Relaxed structures from a DFT study of Sb on Se's site in free-standing monolayer PdSe2 (pentagonal)

They can include metastable forms and reference structures, such as a clean host or a free molecule. Learned potentials proposed many of the starting structures, and made any amorphous part.

A slab (Pd24SbSe47, charge -1), relaxed in rev-vdW-DF2:
72
Lattice="17.0348 11.7633 0 -17.0348 11.7633 0 0 0 18" pbc="T T F"
Se -12.531 13.195 8.029
Se -1.244 1.426 8.089
Se 2.828 4.349 8.102
Se -2.865 4.375 8.105
Se -1.241 7.298 8.138
Se 4.449 7.295 8.11
Se 10.126 7.286 8.103
Se -8.528 10.228 8.142
Se 2.826 10.236 8.134
Se 8.508 10.244 8.119
Se 14.263 10.259 8.148
Se -6.897 13.172 8.12
Se 10.119 13.172 8.145
Se -8.516 16.117 8.106
Se -1.244 18.977 8.106
Se -6.924 7.295 8.156
Se -14.251 10.237 8.247
Se -2.856 10.227 8.164
Se -1.239 13.152 8.159
Se 4.435 13.181 8.159
Se -2.842 16.086 8.156
Se 2.819 16.112 8.18
Se 8.497 16.119 8.151
Se 4.399 19.075 8.211
Pd -0.642 3.677 8.861
Pd 5.073 3.661 8.851
Pd -9.149 6.594 8.926
Pd -3.467 6.598 8.912
Pd 2.224 6.592 8.875
Pd 7.898 6.593 8.874
Pd -11.992 9.549 8.949
Pd -6.305 9.532 8.924
Pd -0.625 9.528 8.919
Pd 5.055 9.531 8.891
Pd 10.738 9.528 8.865
Pd -14.769 12.498 8.941
Pd -9.125 12.475 8.886
Pd -3.467 12.461 8.932
Pd 2.215 12.466 8.929
Pd 7.892 12.474 8.911
Pd 13.566 12.482 8.893
Pd -6.3 15.412 8.899
Pd -0.623 15.381 8.946
Pd 5.05 15.414 8.937
Pd 10.728 15.414 8.907
Pd -3.474 18.324 8.881
Pd 2.19 18.338 8.982
Pd -0.629 21.224 8.997
Se 7.283 8.826 9.649
Se -11.368 11.815 9.63
Se -9.748 14.718 9.642
Se -4.068 20.584 9.615
Se 1.575 2.95 9.651
Se -4.071 2.958 9.651
Se -5.686 5.883 9.681
Se 0.003 5.889 9.658
Se 5.672 5.893 9.653
Se -9.757 8.838 9.693
Se -4.083 8.829 9.707
Se 1.605 8.82 9.667
Se -5.699 11.772 9.686
Se -0.008 11.757 9.701
Se 5.669 11.763 9.681
Se 11.357 11.754 9.669
Se -4.087 14.701 9.699
Se 1.604 14.696 9.717
Se 7.28 14.71 9.694
Se -0.05 17.625 9.705
Se -5.703 17.655 9.67
Se 5.665 17.654 9.708
Se 1.588 20.569 9.793
Sb -0.044 0.038 9.971
